First-principles data

HSE06 predicts that RhNiMg2 (P4/mmm) has a min. optical phonon freq. at Γ (imag. as negative) of 110.3 cm-1.
r2SCAN+SOC gives Lu$_2$MgGeO$_6$ (R3) (-1.2% (0001) biaxial strain) an average volume per atom of 10.9 Å³ per atom.
In experiments on unstrained TiO2 (phase not stated), the refractive index is 2.58. In experiments on unstrained TiO2 (rutile, P42/mnm), the electronic permittivity is 7.37 (weighted mean over directions). r2SCAN predicts that TiO$_2$(B) (sheared by +1.5% between the [001] and [010] axes) has a min. optical phonon freq. at Γ (imag. as negative) of 126.3 cm-1, an ε$_∞$ (isotropic average) of 5.534 and an orientationally averaged refractive index in the long-wavelength limit of 2.352.
vdW-DF-cx predicts that CdPbS2 (P4/mmm) has an enthalpy of formation of -0.57 eV per atom.
HSE06 gives Ga$_5$SbAs$_4$ (I-4) an average volume per atom of 24.0 Å³ per atom.
evGW@r2SCAN gives AlGa$_3$P$_2$As$_2$ (Pmm2) a calculated band-gap energy of 2.05 eV.
r2SCAN gives BiCuLi$_2$ (Cmcm) a min. optical phonon freq. at Γ (imag. as negative) of 42.48 cm-1.
PET-MAD-S 1.6 (machine-learned potential) predicts that Zn2Si (Fm-3m) has an enthalpy of formation of 0.14 eV per atom.
r2SCAN+D3(BJ) gives InBi$_3$S$_6$ (R3m) (+1.5% (0001) biaxial strain) a calculated lowest direct band-gap energy E$_{dir}$ of 1.075 eV.
vdW-DF-cx gives vacancy-ordered double perovskite Rb2WCl6 (Fm-3m) an electronic DOS in a window of about ±0.2 eV centered on the Fermi energy of 1.185 states/eV per atom.
RPA@r2SCAN gives half-Heusler ZrPdGe (F-43m) an enthalpy of formation of -0.82 eV per atom.
BEEF-vdW gives Lu$_3$Ba (P4/mmm) an electronic DOS in a window of about ±0.2 eV centered on the Fermi energy of 1.736 states/eV per atom, an average Fermi velocity of 2.237 10⁵ m/s, a G$_{VRH}$ of 13.98 GPa, a Young's modulus E in the Hill approximation of 35.97 GPa, a single-crystal elastic constant C11 of 58.67 GPa and a single-crystal elastic constant C12 of 1.94 GPa.